formula	symmetry	system	functional	remark	result
NbRhAs₂	Pnma	-	MACE-MPA-0 (machine-learned potential)	-	volume per atom 16.3 Å³ per atom
Zr₄NiGe	I422	(100) surface, 9.7 Å thick film	PBEsol	-	DOS near E_F (about ±0.2 eV) 1.275 states/eV per atom
Ru₃CuAl₄	Pmmm	neutral Al_Ru center (8-fold site), supercell size: 32 atoms, reference: pure elements	HSE06	doubtful: it includes the strain energy of another functional's geometry	defect formation enthalpy ΔH_f 1.98 eV
Cs3TaO4	I-42m	-	r2SCAN+D3(BJ)-ATM	-	directional harmonic mean hole mass ⟨1/m_h*⟩⁻¹ 2.530 m₀
BSb	P4₂/mnm	-	WC	-	theoretical electronic band gap 0.57 eV
Ti4Ir3	P-1	-	HISS	-	DOS near E_F (about ±0.4 eV) 0.393 states/eV per atom
Fe₃CoNi	P4mm	-	HISS	-	theoretical electronic band gap 0.00 eV
Mg₂Cu₃Ge	R3̄m	neutral Bᵢ center, supercell size: 24 atoms, reference: pure elements	PET-OMat-S (machine-learned potential)	-	defect formation enthalpy ΔH_f 2.49 eV
TlCuSe	P4/nmm	neutral V_Tl center, 24-atom simulation cell	r2SCAN+rVV10	-	mean radial shift ⟨Δr⟩ of the defect's first neighbours (negative if inward) -0.032 angstrom; maximum host-atom displacement 0.093 angstrom
BaSrIn₂P₂	Imma	-	SCAN+rVV10	doubtful: it includes the strain energy of another functional's geometry	enthalpy of formation -0.84 eV/atom
Pt₉CuSn₂	P4/mmm	neutral Oᵢ center, supercell size: 24 atoms, reference: pure elements	SevenNet-0 (machine-learned potential)	-	defect formation enthalpy ΔH_f 0.18 eV
ordered Hf₀.₂₅Zr₀.₇₅Bi	Pmmn	neutral Hf_Zr center (next to 6 Bi, 2 Hf and 2 Zr), supercell size: 32 atoms, reference: pure elements	r2SCAN+SOC	doubtful: it includes the strain energy of another functional's geometry	defect formation enthalpy ΔH_f 0.44 eV